A surface Zn atom (bonded to 3 O, and to Cl of the adsorbate; 1.6 Å below the adsorbate-free surface's top heavy atom) beside intact adsorbed TaCl5 on clean surface of InGaZnO<sub>4</sub> in the amorphous phase (coverage 0.86 per nm²) was studied in r²SCAN ΔSCF on r²SCAN+rVV10 geometries (remark: its lab check passed, but had no case like this; one small patch, and a learned potential made the glass; partly dissociated, with a bond stretched by over 18%; its calibration, in a metal, may not carry over; a bond of the surface opens), where its Zn 2p3/2 core ionization energy (relative to the vacuum level of the surface with no adsorbate, calibrated using one experimental peak) equals 1027.37 eV.

The reaction MoCl5 → MoCl4* + Cl* at a full inhibitor layer of aniline (bound by aniline → C6H6N* + H*; 1.4 per nm²), less one molecule per cell, on dried a-SiO<sub>2</sub> with strained, exposed Si sites and 1.4 free OH/nm² (1.45 nm² cell, gas at 10 Pa) was studied in transition-state theory on r²SCAN+rVV10 (remark: not checked against measurements; one patch of a glass that a learned potential made; the product can fall back, so it assumes a further step that takes 1 s; the slab has a lower form; with estimated vibrations), where its log10(net TOF / s⁻¹) at 250 °C, without competing reactions equals 4.1, its log10(net TOF / s⁻¹) at 400 °C, without competing reactions equals 1.1 and its log10(net TOF / s⁻¹) at 550 °C, without competing reactions equals -1.5.